[r2SCAN] MnAl in No. 129: 3d orbital population per Mn atom (occupied states) = 5.8, normalized first moment of the occupied Mn 3d projected density of states about EF = -2.69 eV, 3p orbital population per Al atom (occupied states) = 2.4, normalized first moment of the occupied Al 3p projected density of states about EF = -3.96 eV